DFT results

Crystal; Symmetry; Theory; Theoretical band gap [eV]
Ba2Ni3Te2O12; No. 146; r2SCAN+U; 0.43